Computed values

La2FeAlO6 (R-3), +1% biaxial strain in the (0001) plane by DFT (PBE) => net spin moment 0.50 μB per atom